[HISS] Rh₂Pd₁₃ (P1̄): D(E) averaged from about 0.4 eV below to about 0.4 eV above EF = 0.482 states/eV per atom, spin polarisation near the Fermi level = -70.69 %, maximum site-projected spin moment = 1.716 Bohr magnetons
[r2SCAN+rVV10+SOC] LaRh₂ZnSi (P4/nmm), neutral Hᵢ, 30-atom simulation cell: D(E) averaged from about 0.4 eV below to about 0.4 eV above EF = 0.411 states/eV per atom
[r2SCAN-L] W2Ir5Pt (Amm2): D(E) averaged from about 0.4 eV below to about 0.4 eV above EF = 0.684 states/eV per atom
[SOGGA] CaPt2In7 (I4/mmm): D(E) averaged from about 0.4 eV below to about 0.4 eV above EF = 0.366 states/eV per atom
[DFT (PBEsol)] TaNb₂W₃Al₂ (C2): D(E) averaged from about 0.4 eV below to about 0.4 eV above EF = 0.924 states/eV per atom, mixing energy relative to Ta₃W₃Al₂ and Nb₃W₃Al₂ in the R32 structure = -0.178 meV per atom
[HISS] Hf₃VC₄ (Pm3̄m): D(E) averaged from about 0.4 eV below to about 0.4 eV above EF = 0.218 states/eV per atom
[DFT (r2SCAN)] B2 ScZn (Pm-3m), Ga substituting for Zn, 1 in 16: D(E) averaged from about 0.4 eV below to about 0.4 eV above EF = 0.726 states/eV per atom
[hybrid DFT (HSE06)] orthorhombic Cu2GeSe3 (Imm2), Bi substituting for Cu, 1 in 10 (remark: doubtful: the average over energy may be far from the value at the Fermi level itself, and can even change the other way): D(E) averaged from about 0.4 eV below to about 0.4 eV above EF = 0.041 states/eV per atom
[r2SCAN+D3(BJ)-ATM] Pt₅Se₆Te₄ (P3m1), Cl_Se (site 4 of 6), 1-in-18 replacement: D(E) averaged from about 0.4 eV below to about 0.4 eV above EF = 0.309 states/eV per atom
[DFT-LDA] Sn3Si3CGe5 (Cm), As substituting for Ge (site 1 of 5), 1 in 15: D(E) averaged from about 0.4 eV below to about 0.4 eV above EF = 0.150 states/eV per atom
[SCAN+rVV10] A15 Nb₃Si (Pm3̄n), Co_Nb, 1-in-24 replacement: D(E) averaged from about 0.4 eV below to about 0.4 eV above EF = 0.874 states/eV per atom
[DFT (PBEsol)] MoRu₅Al₄ (P4/mmm), Si_Al (8-fold site), 1-in-16 replacement: D(E) averaged from about 0.4 eV below to about 0.4 eV above EF = 0.667 states/eV per atom
[r2SCAN+SOC] ScHfRuIr (Imm2): D(E) averaged from about 0.4 eV below to about 0.4 eV above EF = 0.265 states/eV per atom
[hybrid DFT (HSE06)] YSi2 (Fddd): D(E) averaged from about 0.4 eV below to about 0.4 eV above EF = 0.329 states/eV per atom
[DFT (r2SCAN)] Y₅Ir₃ (P6₃/mcm), Ca_Y (14-fold site), 1-in-20 replacement: D(E) averaged from about 0.4 eV below to about 0.4 eV above EF = 0.633 states/eV per atom
[hybrid DFT (HSE06)] Sr₂Ag₃GaAl₄ (P4̄m2): D(E) averaged from about 0.4 eV below to about 0.4 eV above EF = 0.392 states/eV per atom, Hill-averaged shear modulus GH = 25.95 GPa, aggregate Young's modulus Y (VRH) = 67.99 GPa, elastic constant C11 = 102.0 GPa, elastic constant C12 = 24.26 GPa, elastic constant C13 = 50.36 GPa
[hybrid DFT (HSE06)] Sr2Ni4Ga3Sn (C222), Pb substituting for Ga (4-fold site), 1 in 9: D(E) averaged from about 0.4 eV below to about 0.4 eV above EF = 0.411 states/eV per atom
[r2SCAN+SOC] TaNb₂WS₈ (R3m), neutral Ta_Nb (site 2 of 2), 36-atom simulation cell: D(E) averaged from about 0.4 eV below to about 0.4 eV above EF = 0.495 states/eV per atom
[DFT-LDA] L12 FePd₃ (Pm3̄m), In_Pd, 1-in-24 replacement: D(E) averaged from about 0.4 eV below to about 0.4 eV above EF = 1.145 states/eV per atom, spin polarisation near the Fermi level = -58.83 %, total spin moment per cell = 32.65 Bohr magnetons, maximum site-projected spin moment = 3.173 Bohr magnetons
[DFT (r2SCAN)] Ta₂CrRu (Fm3̄m), neutral V_Ru, 32-atom simulation cell: D(E) averaged from about 0.4 eV below to about 0.4 eV above EF = 0.497 states/eV per atom
[hybrid DFT (HSE06)] SrCaN₄ (C2), Ba_Ca, 25% Ba-doped: D(E) averaged from about 0.4 eV below to about 0.4 eV above EF = 0.355 states/eV per atom
[HSE03] V3Mo3B4 (C2), Ti substituting for V (6-fold site), 1 in 9: D(E) averaged from about 0.4 eV below to about 0.4 eV above EF = 0.336 states/eV per atom
[DFT (PBEsol)] D024 TiPt3 (P63/mmc), Ag substituting for Ti (site 1 of 2), 1 in 8: D(E) averaged from about 0.4 eV below to about 0.4 eV above EF = 0.574 states/eV per atom
[hybrid DFT (HSE06)] WNi₄ (C2/m): D(E) averaged from about 0.4 eV below to about 0.4 eV above EF = 0.524 states/eV per atom